Simulation summary

AlN, point defect V_Al, charge -3, atom: Al with 4 N at 1.78 to 1.92 Å, 3.1 Å from the defect / PBEsol ΔSCF on r²SCAN geometries (remark: such values missed their lab check, which had only other elements) / Al 2p core-level shift (CLS) referenced to the ideal bulk crystal -1.71 eV
alpha-Al₂O₃, point defect Ptᵢ, charge 0, atom: Al with 3 O at 1.73 to 1.83 Å and 1 Pt at 2.20 Å, 2.2 Å from the defect / PBEsol ΔSCF on r²SCAN geometries (remark: such values missed their lab check, which had only other elements) / Al 2p core-level shift (CLS) referenced to the ideal bulk crystal -0.52 eV
a-ZrO₂ on a-Al₂O₃, Al atom (bonded to 4 O at 1.73 to 1.75 Å; 5.6 Å into the amorphous Al2O3 from the interface) in a stack / HSE06 ΔSCF (remark: atoms' shifts narrowly missed their lab check; one small model of the interface; the frozen core made Al's shifts 12% off in test molecules) / Al 2p chemical shift from the average binding energy in the bulk-like region of the amorphous Al₂O₃ -0.30 eV
a-Al₂O₃ on a-SiO₂, Al atom (bonded to 4 O at 1.70 to 1.85 Å; 2.9 Å from the defect's centre; 3.1 Å into the amorphous Al2O3 from the interface) at an O vacancy with added H (charge +3; 1.9 Å into the amorphous Al2O3 from the interface) in a stack / PBEsol ΔSCF on HSE06 geometries (remark: atoms' shifts narrowly missed their lab check; one small model of the interface; includes a wider rearrangement of the stack; atoms move off their sites; the passivant doesn't stay bonded at the defect; the frozen core made Al's shifts 12% off in test molecules) / Al 2p binding energy shift relative to the average inside the defect-free amorphous Al₂O₃ 0.88 eV / initial-state term of the Al 2p XPS chemical shift, measured from the mean peak position within the amorphous Al₂O₃ layer of the model without the defect 0.81 eV / screening contribution to the Al 2p binding-energy shift with respect to the average inside the a-Al₂O₃ without the defect 0.07 eV
a-Al₂O₃ on a-InGaZnO₄, Al atom (bonded to 5 O at 1.74 to 1.98 Å; 2.2 Å from the defect's centre; 2.9 Å into the amorphous Al2O3 from the interface) at an O vacancy (charge +2; 5.1 Å into the amorphous Al2O3 from the interface) in a stack / PBEsol ΔSCF on HSE06 geometries (remark: atoms' shifts narrowly missed their lab check; one small model of the interface; includes a wider rearrangement of the stack; the frozen core made Al's shifts 12% off in test molecules) / Al 2p binding energy shift relative to the average inside the defect-free amorphous Al₂O₃ 1.02 eV / initial-state term of the Al 2p XPS chemical shift, measured from the mean peak position within the amorphous Al₂O₃ layer of the model without the defect 1.04 eV / screening contribution to the Al 2p binding-energy shift with respect to the average inside the a-Al₂O₃ without the defect -0.02 eV
amorphous Al₂O₃ sandwiched between W(110) electrodes with 6.2 additional O atoms/nm², Al atom (bonded to 3 O at 1.76 to 1.79 Å and 1 W at 2.81 Å; 3.3 Å from the defect's centre; 2.6 Å into the amorphous Al2O3 from the electrode's outer plane) at Cl on O's site (1.8 Å into the amorphous Al2O3 from the electrode's outer plane) in a stack / r²SCAN ΔSCF (remark: atoms' shifts narrowly missed their lab check; one small model of the interface; the stack has a lower, rebuilt form; includes a wider rearrangement of the stack; atoms move off their sites; the shift's zero is unsure by a few tenths of an eV; the frozen core made Al's shifts 12% off in test molecules) / Al 2p XPS chemical shift from the mean binding energy 3–5.5 Å from the metal electrode in defect-free amorphous Al₂O₃ -1.99 eV
Al₂O₃/Al₀.₂₅Ga₀.₇₅N(0001), Al atom (bonded to 3 N at 1.86 Å; 2.0 Å from the defect's centre; 6.0 Å into the Al0.25Ga0.75N from the interface at the Ga face (0001) of Al0.25Ga0.75N) at an N vacancy (charge +1; 6.1 Å into the Al0.25Ga0.75N from the interface at the N face (000-1) of Al0.25Ga0.75N) in a stack / HSE06 ΔSCF (remark: atoms' shifts narrowly missed their lab check; one small model of the interface; the glass has partly ordered; the frozen core made Al's shifts 12% off in test molecules) / Al 2p BE shift (reference: mean line position inside defect-free Al₀.₂₅Ga₀.₇₅N) 0.83 eV
monoclinic HfZrO₄ [Pc], Al_Hf–Al_Hf, polar orthorhombic phase, Hf and Zr in alternate (001) planes, charge -2, atom: Al with 6 O at 1.89 to 2.17 Å, part of the defect / HSE06 ΔSCF on r²SCAN geometries (remark: such values missed their lab check, which had only other elements) / Al 2p core-level binding energy shift relative to substitutional Al on the Hf site in charge state -1 -0.30 eV
a-Al₂O₃/(2̄01) β-Ga₂O₃ heterostructure, Al atom (bonded to 5 O at 1.86 to 1.96 Å; 2.5 Å into the amorphous Al2O3 from the interface) in a stack / r²SCAN ΔSCF on HSE06 geometries (remark: atoms' shifts narrowly missed their lab check; one small model of the interface; the glass has partly ordered; the frozen core made Al's shifts 12% off in test molecules) / Al 2p chemical shift from the average binding energy in the bulk-like region of the amorphous Al₂O₃ 0.45 eV
monoclinic InGaZnO₄ [P2/m], Al_Ga–V_Ga, Ga and Zn ordered in rows, charge -3, atom: Al with 5 O at 1.73 to 2.14 Å, part of the defect / r²SCAN ΔSCF (remark: such values missed their lab check, which had only other elements) / Al 2p core-level binding energy shift relative to substitutional Al on the Ga site in charge state 0 -1.34 eV / Al 2p initial-state CLS vs. Al_Ga (q = 0) -1.36 eV / core-hole screening contribution to the Al 2p binding-energy shift with respect to substitutional Al_Ga with charge 0 0.02 eV
amorphous Al2O3 between Mo(110) electrodes with 6.2 more O per nm², Al atom (bonded to 4 O at 1.72 to 1.83 Å; 5.0 Å into the amorphous Al2O3 from the electrode's outer plane) in a stack / PBEsol ΔSCF on r²SCAN geometries (remark: atoms' shifts narrowly missed their lab check; one small model of the interface; the stack has a lower, rebuilt form; the shift's zero is unsure by a few tenths of an eV; the frozen core made Al's shifts 12% off in test molecules) / ΔBE(Al 2p) vs. the mean in amorphous Al₂O₃ at 3–5.5 Å from the metal -0.20 eV / Al 2p BE shift excluding final-state screening, referenced to the mean line of the amorphous Al₂O₃ region 3 to 5.5 Å from the metal -0.30 eV / screening contribution to the Al 2p binding energy shift relative to the average at 3–5.5 Å from the metal in amorphous Al₂O₃ 0.10 eV